First-principles data

Calculations on HfWN2 [Cm] with PET-OMAD-S (machine-learned potential) yield an enthalpy of formation of -0.98 eV/atom.
With LDA, we obtain for perovskite RbMnF<sub>3</sub> [Pm-3m, #221] a highest spin magnetic moment among all atomic sites of 4.763 Bohr magnetons.
When SiO2 (amorphous) is measured, the electron mass is 0.5 m_e (film, tunnelling effective mass, thermally grown thin oxide, Fowler-Nordheim tunnelling). With PBE, we obtain for orthorhombic tridymite (SiO<sub>2</sub>) [C222<sub>1</sub>, #20] (-0.5% uniaxial strain along [100]) an electron effective mass m* of 0.55 m_e.
Calculations on SrCd<sub>3</sub>O<sub>4</sub> [Pm-3m, #221] (on the lattice of SrEu3O4) with PBE yield a mean NN distance of 2.549 Å and an avg. NN distance at the Cd site (6 neighbors) of 2.549 Å.